First-principles data

MACE-MPA-0 (machine-learned potential) predicts that the (10-10) surface of HfRe2 [P63/mmc] (13.6 Å film) has a surface energy of 2.6 J/m^2.

PBE predicts that a (10-10)-oriented hexagonal zinc sulphide surface (13.3 Å film) has a surface energy of 0.4 J/m^2.

SevenNet-l3i5 (machine-learned potential) predicts that a (001)-oriented molybdenum digermanide surface [Pnma] (8.5 Å film) has a surface energy of 1.9 J/m^2.

PBE predicts that a (100)-oriented monoclinic cobalt monogermanide surface [C2/m] (11.4 Å film) (remark: doubtful: it includes the strain energy of another functional's geometry) has a surface energy of 1.6 J/m^2.

PBE predicts that a (001)-oriented zirconium diarsenide surface [Pnma] (4.6 Å film) has a surface energy of 1.0 J/m^2.

LDA predicts that a (10-10)-oriented Cu2GaAlO4 surface [P-3m1] (5.0 Å film) has a surface energy of 1.0 J/m^2.

PBE gives a (110)-oriented sodium carbide surface [I4_1/acd] (12.0 Å film) a surface energy of 0.4 J/m^2.

PET-OMAD-S (machine-learned potential) predicts that a (11-20)-oriented MoOs surface [P-6m2] (9.6 Å film) has a surface energy of 3.1 J/m^2.

MEAM (force field) predicts that a (001)-oriented FeNi2 surface [I4/mmm] (10.6 Å film) has a surface energy of 2.1 J/m^2.

rigid-ion Morse (force field) predicts that the (10-10) surface of wurtzite MgO [P63mc] (11.4 Å film) has a surface energy of 1.2 J/m^2. Experiment gives MgO (Fm-3m) a mean surface energy of 1.2 J/m² (298 K).

AM05 predicts that a (11-20)-oriented Al3P2As surface [P3m1] (5.9 Å film) (remark: doubtful: it includes the strain energy of another functional's geometry) has a surface energy of 0.9 J/m^2.

PBE predicts that a (11-20)-oriented LiNiO6I surface [P312] (5.0 Å film) has a surface energy of 1.2 J/m^2.

PBE gives a (010)-oriented Ga4AlAs4Sb surface [Cm] (6.1 Å film) (remark: doubtful: it includes the strain energy of another functional's geometry) a surface energy of 0.6 J/m^2.

r2SCAN gives a (110)-oriented RuIrSi2 surface [P4/mmm] (19.0 Å film) a surface energy of 0.5 J/m^2.

PBEsol gives a (100)-oriented AgAuS surface [Cmcm] (6.7 Å film) a surface energy of 0.4 J/m^2.

PBE gives the (001) surface of NiCu4 [C2/m] (5.4 Å film) a surface energy of 1.6 J/m^2.